{"compound": "amorphous mixed oxide of indium, gallium and zinc in the atomic proportions 2:1:2", "system": "O atom (bonded to 1 In, 1 Ga and 2 Zn; 2.91 Å from the defect) at interstitial H (charge -1; as a hydroxyl; nearest metals Ga at 2.3 Å, Ga at 2.5 Å, Ga at 2.6 Å, Zn at 2.6 Å and In at 2.6 Å)", "method": "r2SCAN", "remark": "such values missed their lab check; a learned potential made the glass; metals trap two of the electrons, and in HSE06 such forms are almost never as stable as charge +1; includes a lasting rearrangement of the glass; the sign means little, as η is near 1", "¹⁷O C_Q [MHz]": 3.94, "electric-field-gradient (EFG) asymmetry η": 0.92}
{"compound": "amorphous oxide of In and Ga in the atomic ratio 1:2", "system": "O atom (bonded to 2 In and 2 Ga at 1.85 to 2.62 Å), defect-free, quenched sample 3", "method": "LAK on r2SCAN geometries", "remark": "such values missed their lab check; a learned potential made the glass", "¹⁷O C_Q [MHz]": 4.27}
{"compound": "amorphous oxide of Ga and Zn in the atomic ratio 1:2", "system": "O atom (bonded to 1 Ga and 3 Zn at 1.81 to 2.10 Å), defect-free, quenched sample 3", "method": "LAK on r2SCAN geometries", "remark": "such values missed their lab check; a learned potential made the glass", "¹⁷O C_Q [MHz]": 3.12}
{"compound": "amorphous mixed oxide of indium, gallium and zinc in the atomic proportions 1:2:1", "system": "O atom (bonded to 2 In, 1 Ga and 1 Zn at 2.07 to 2.20 Å), defect-free, quenched sample 8", "method": "r2SCAN with semicore states", "remark": "such values missed their lab check; a learned potential made the glass", "¹⁷O C_Q [MHz]": 2.28}
{"compound": "amorphous mixed oxide of indium, gallium and zinc in the atomic proportions 3:2:1", "system": "O atom (bonded to 1 In and 2 Ga; 3.41 Å from the defect) at an O vacancy holding one H (charge +1; as H on metal; the missing O was bonded to 1 In, 1 Ga and 1 Zn; nearest metals Ga at 1.7 Å, In at 2.0 Å, Zn at 3.2 Å, Ga at 3.2 Å and In at 3.7 Å)", "method": "r2SCAN", "remark": "such values missed their lab check; a learned potential made the glass; includes a lasting rearrangement of the glass", "¹⁷O C_Q [MHz]": 4.08, "electric-field-gradient (EFG) asymmetry η": 0.20}
{"compound": "amorphous oxide of In and Ga in the atomic ratio 2:1", "system": "O atom (bonded to 3 In and 1 Ga; to 2 In and 1 Ga without the defect; 2.42 Å from the defect) at interstitial H (charge -1; as H on metal; nearest metals In at 1.9 Å, In at 1.9 Å, Ga at 2.3 Å, In at 3.2 Å and Ga at 3.3 Å)", "method": "LAK on r2SCAN geometries", "remark": "such values missed their lab check; a learned potential made the glass; usually not the lowest form at this charge", "¹⁷O C_Q [MHz]": -2.49}
{"compound": "amorphous In-Zn oxide (In:Zn = 2:1)", "system": "O atom (bonded to 3 In and 1 Zn; 3.75 Å from the defect) at interstitial H (charge -1; as a hydroxyl; nearest metals Zn at 2.2 Å, In at 2.3 Å, In at 2.4 Å, In at 2.6 Å and Zn at 2.7 Å)", "method": "r2SCAN", "remark": "such values missed their lab check; a learned potential made the glass; it may ionize in a larger cell; metals trap two of the electrons, and in HSE06 such forms are almost never as stable as charge +1; includes a lasting rearrangement of the glass", "¹⁷O C_Q [MHz]": 2.05, "electric-field-gradient (EFG) asymmetry η": 0.39}
{"compound": "amorphous mixed oxide of indium, gallium and zinc in the atomic proportions 1:4:1", "system": "O atom (bonded to 1 In, 1 Ga and 1 Zn at 1.82 to 2.18 Å), defect-free, quenched sample 5", "method": "LAK on r2SCAN geometries", "remark": "such values missed their lab check; a learned potential made the glass", "¹⁷O C_Q [MHz]": 3.98}
{"compound": "amorphous mixed oxide of indium, gallium and zinc in the atomic proportions 1:1:4", "system": "O atom (bonded to 1 In and 3 Zn; 3.39 Å from the defect) at an O vacancy with one H 3.4 Å away (charge -1; as H on metal; the missing O was bonded to 1 Ga and 2 Zn; the metals nearest to the vacant site are Zn at 1.6 Å, Zn at 1.7 Å, Zn at 2.1 Å, Zn at 2.2 Å and Zn at 3.3 Å)", "method": "LAK on r2SCAN geometries", "remark": "such values missed their lab check; a learned potential made the glass; it may ionize in a larger cell; metals trap two of the electrons, and in HSE06 such forms are almost never as stable as charge +1; includes a lasting rearrangement of the glass", "¹⁷O C_Q [MHz]": -3.03}
{"compound": "amorphous oxide of Ga and Zn in the atomic ratio 2:1", "system": "O atom (bonded to 2 Ga and 2 Zn; 3.81 Å from the defect) at an O vacancy with one H 2.6 Å away (charge -1; as H on metal; the missing O was bonded to 3 Ga; the metals nearest to the vacant site are Ga at 1.4 Å, Ga at 1.6 Å, Ga at 2.2 Å, Ga at 3.4 Å and Zn at 3.4 Å)", "method": "HSE06 on r2SCAN geometries", "remark": "such values missed their lab check; a learned potential made the glass; metals trap two of the electrons", "¹⁷O C_Q [MHz]": 3.87}
{"compound": "amorphous In-Zn oxide (In:Zn = 5:1)", "system": "O atom (bonded to 4 In at 2.10 to 2.46 Å), defect-free, quenched sample 6", "method": "r2SCAN with semicore states", "remark": "such values missed their lab check; a learned potential made the glass", "¹⁷O C_Q [MHz]": 3.98}
{"compound": "amorphous InGaZnO4 of low density (5.53 g/cm³)", "system": "O atom (bonded to 2 Ga and 1 Zn; 3.31 Å from the defect) at two interstitial H from a split H2 (charge 0; as one H on metal and a hydroxyl; the metals nearest to either H are Zn at 1.7 Å, Zn at 1.7 Å, Zn at 2.3 Å, Ga at 2.4 Å and Ga at 2.6 Å)", "method": "r2SCAN", "remark": "such values missed their lab check; a learned potential made the glass", "¹⁷O C_Q [MHz]": 5.56, "electric-field-gradient (EFG) asymmetry η": 0.56}